DFT results

When a surface W atom (bonded to 2 O and 10 W, and to Cl of the adsorbate; 1.1 Å below the adsorbate-free surface's top heavy atom) beside the adsorbed product of the step MoO2Cl2 → MoO2Cl* + Cl* on W(110) with one threefold-site O atom per two top-layer W atoms (2×1 periodicity) (coverage = 0.88/nm2) is calculated with r²SCAN on r²SCAN+rVV10 geometries (remark: the product may have lower forms), the ground-state Bader charge of W is 0.76 e and the final-state Bader charge of W, including the core-hole charge is 0.21 e.